Simulation summary

With r²SCAN (VASP), we obtain for As on Ag's site at the coherent twin boundary on (111) in Ag (space group Fm-3m) (remark: this method missed its lab check) a Δγ per 1% of sites (dilute random solution estimate) of -1.2 mJ/m².
Calculations on Ni on Al's site in zinc-blende AlAs (space group F-43m) (neutral, 3 unpaired electrons) with HSE06 yield an on-site spring constant k_min of nickel in the most compliant direction of 8.2 eV/Å², an intermediate principal value of the onsite force-constant tensor Φii of the nickel atom of 8.2 eV/Å² and an on-site spring constant k_max of nickel in the direction of greatest stiffness of 8.5 eV/Å².
With optB88-vdW//rev-vdW-DF2, we obtain for C2 adsorbed on Al/Co-terminated CoAl(110) precovered with 3.3 I per nm² (0.91 nm² cell) (remark: the same calculation in rev-vdW-DF2 missed its lab check on clean surfaces) a formation energy (reference species: CH4(g), H2(g)) of 3.30 eV.
Calculations on the decomposition of surface-bound N2H4 to surface-bound NH2NH and H on Mo(321) with 2.7 coadsorbed CH2CHCH2 per nm² (A = 1.11 nm²) with harmonic transition-state theory on r²SCAN+rVV10//rev-vdW-DF2 (remark: the same calculation in rev-vdW-DF2 missed its lab check on clean surfaces' barriers; the layer rearranges into a higher form than its reference, and a lower one may exist) yield a log10(kf/s⁻¹) at 200 °C of 9.6, a log10(kf/s⁻¹) at 300 °C of 10.1 and a log10(kf/s⁻¹) at 400 °C of 10.5.